DFT results

compound	system	functional	remark	result
adlayer of IrCp on Ir(100)	1.86 nm² cell	rev-vdW-DF2	not checked against measurements; a forced packing, past saturation	average formation energy per adsorbate with respect to solid Ir, CH4 gas and H2 gas, 5.4 adsorbates/nm² 5.81 eV
hydroxylated α-cristobalite SiO2(101) (4.9 OH/nm², single silanols)	etch step (*O)2TiF2 + HF(g) → (*O)TiF3 + *OH (HF breaking the Ti-O back bond; once the site has reacted with 1 HF; Ti in place of the reacting Si atom; the site also has a dative bond to *OH), 1.63 nm² cell	rev-vdW-DF2//r2SCAN+rVV10	r2SCAN+rVV10 missed its lab check on barriers	reverse barrier 0.30 eV
a shorted capacitor of tetragonal (P4mm) PbTiO3 (001) between NbO2-ended SrNbO3(001) electrodes	17 cation planes thick, ending in PbO, cubic perovskite SrNbO3 strained to fit the film, started as one domain, polarity named as it started	PBEsol with a finer k-mesh on r2SCAN+rVV10 geometries	the same calculation in HSE06 missed its lab check; the film split into two opposed domains, so its polarization and field are only means; the relaxation didn't fully converge; sensitive to the k-mesh; sensitive to spin; carriers spilled into the film in r2SCAN+rVV10, so barriers and fields reflect a pinned band edge, not the interface; rough, as the potential in the film isn't linear	n-type SBH (polarization away from the interface) -0.64 eV; n-type Schottky barrier with polarisation pointing towards the interface -0.71 eV; p-type Schottky barrier with polarisation pointing away from the interface 2.17 eV; hole barrier height for polarization directed toward the interface 2.23 eV
the reaction SiF3CH3* → CH3* + SiF3* on Si-terminated ZrSi2(021) (axes c < a < b)	-	harmonic transition-state theory on RPBE//rev-vdW-DF2	-	lg(k_rev/s⁻¹) at 300 °C, site-normalised, unit coverages -7.6; log10 of the reaction probability per incident gas molecule at 300 °C -21.3